DFT results

## monoclinic Ga₄SnO₈ [No. 12]
the Bethe-Salpeter equation for an X-ray absorption spectrum (on r²SCAN's bands) results
remark: at one of O's 4 sites
Bethe–Salpeter O 1s photoabsorption cross section at the lowest-energy peak: 2.01 Mb

## monoclinic NaCaTiTaO₆ [No. 7]
the Bethe-Salpeter equation for an X-ray absorption spectrum (on r²SCAN's bands) results
remark: at one of O's 6 sites
Bethe–Salpeter O 1s photoabsorption cross section at the lowest-energy peak: 0.96 Mb

## trigonal RbGeIO₆ [No. 149]
the Bethe-Salpeter equation for an X-ray absorption spectrum (on r²SCAN's bands) results
Bethe–Salpeter O 1s photoabsorption cross section at the lowest-energy peak: 2.33 Mb

## indium orthovanadate-III
the Bethe-Salpeter equation for an X-ray absorption spectrum (on r²SCAN's bands) results
remark: at one of O's 2 sites
Bethe–Salpeter O 1s photoabsorption cross section at the lowest-energy peak: 2.61 Mb

## triclinic K₄Pd(PO₄)₂ [No. 2]
the Bethe-Salpeter equation for an X-ray absorption spectrum (on r²SCAN's bands) results
remark: at one of O's 4 sites
Bethe–Salpeter O 1s photoabsorption cross section at the lowest-energy peak: 1.14 Mb

## γ-tantalum oxide nitride
the Bethe-Salpeter equation for an X-ray absorption spectrum (on r²SCAN's bands) results
remark: at one of O's 2 sites
Bethe–Salpeter O 1s photoabsorption cross section at the lowest-energy peak: 2.81 Mb

## monoclinic Ag₂TiO₃ (silver metatitanate) [No. 15]
the Bethe-Salpeter equation for an X-ray absorption spectrum (on r²SCAN's bands) results
remark: at one of O's 4 sites
Bethe–Salpeter O 1s photoabsorption cross section at the lowest-energy peak: 2.15 Mb

## rhombohedral Tl₂BaO₂ [No. 166]
the Bethe-Salpeter equation for an X-ray absorption spectrum (on r²SCAN's bands) results
Bethe–Salpeter O 1s photoabsorption cross section at the lowest-energy peak: 2.49 Mb

## orthorhombic CaSnO₃ (calcium metastannate) [No. 62]
the Bethe-Salpeter equation for an X-ray absorption spectrum (on r²SCAN's bands) results
remark: at one of O's 2 sites
Bethe–Salpeter O 1s photoabsorption cross section at the lowest-energy peak: 1.14 Mb

## tetragonal Zr₃GeO₈ [No. 121]
the Bethe-Salpeter equation for an X-ray absorption spectrum (on r²SCAN's bands) results
remark: at one of O's 2 sites
Bethe–Salpeter O 1s photoabsorption cross section at the lowest-energy peak: 1.45 Mb

## orthorhombic Y2TiO5 [Pnma]
the Bethe-Salpeter equation for an X-ray absorption spectrum (on r²SCAN's bands) results
Bethe–Salpeter O 1s photoabsorption cross section at the lowest-energy peak: 2.16 Mb

## orthorhombic RbNbB₂O₆ [No. 31]
the Bethe-Salpeter equation for an X-ray absorption spectrum (on r²SCAN's bands) results
Bethe–Salpeter O 1s photoabsorption cross section at the lowest-energy peak: 0.93 Mb

## La2MgNiO6 [R-3]
the Bethe-Salpeter equation for an X-ray absorption spectrum (on r²SCAN's bands) results
Bethe–Salpeter O 1s photoabsorption cross section at the lowest-energy peak: 1.72 Mb

## Ruddlesden-Popper Ba₂ZrO₄ [No. 139]
the Bethe-Salpeter equation for an X-ray absorption spectrum (on r²SCAN's bands) results
remark: at one of O's 2 sites
Bethe–Salpeter O 1s photoabsorption cross section at the lowest-energy peak: 2.10 Mb

## monoclinic ZrW₄O₁₂ [No. 14], element: O
the Bethe-Salpeter equation for an X-ray absorption spectrum (on r²SCAN's bands) results
Bethe–Salpeter O 1s photoabsorption cross section at the lowest-energy peak: 1.44 Mb

## Sr3HoRhO6 [R-3c]
the Bethe-Salpeter equation for an X-ray absorption spectrum (on r²SCAN's bands) results
Bethe–Salpeter O 1s photoabsorption cross section at the lowest-energy peak: 1.71 Mb

## rhombohedral CePa₂O₇ [No. 166], element: O, site: O3
the Bethe-Salpeter equation for an X-ray absorption spectrum (on r²SCAN's bands) results
remark: at one of O's 4 sites
Bethe–Salpeter O 1s photoabsorption cross section at the lowest-energy peak: 2.00 Mb

## rhombohedral RbIO₃ (rubidium iodate) [No. 160]
the Bethe-Salpeter equation for an X-ray absorption spectrum (on r²SCAN's bands) results
Bethe–Salpeter O 1s photoabsorption cross section at the lowest-energy peak: 2.74 Mb

## orthorhombic CrO₃ (chromic anhydride) [No. 40]
the Bethe-Salpeter equation for an X-ray absorption spectrum (on r²SCAN's bands) results
remark: at one of O's 3 sites
Bethe–Salpeter O 1s photoabsorption cross section at the lowest-energy peak: 2.13 Mb

## zircon-type thorium(IV) silicate
the Bethe-Salpeter equation for an X-ray absorption spectrum (on r²SCAN's bands) results
Bethe–Salpeter O 1s photoabsorption cross section at the lowest-energy peak: 1.29 Mb

## trigonal LuYO₂(O₂) [No. 156]
the Bethe-Salpeter equation for an X-ray absorption spectrum (on r²SCAN's bands) results
remark: at one of O's 4 sites
Bethe–Salpeter O 1s photoabsorption cross section at the lowest-energy peak: 1.27 Mb

## tetragonal praseodymium vanadate [No. 141]
the Bethe-Salpeter equation for an X-ray absorption spectrum (on r²SCAN's bands) results
Bethe–Salpeter O 1s photoabsorption cross section at the lowest-energy peak: 2.03 Mb

## ZnRe2O8 [P-3m1]
the Bethe-Salpeter equation for an X-ray absorption spectrum (on r²SCAN's bands) results
remark: at one of O's 2 sites
Bethe–Salpeter O 1s photoabsorption cross section at the lowest-energy peak: 3.42 Mb

## triclinic ZnHPO₄·H₂O [No. 2], element: O, site: O2
the Bethe-Salpeter equation for an X-ray absorption spectrum (on r²SCAN's bands) results
remark: at one of O's 15 sites
Bethe–Salpeter O 1s photoabsorption cross section at the lowest-energy peak: 2.96 Mb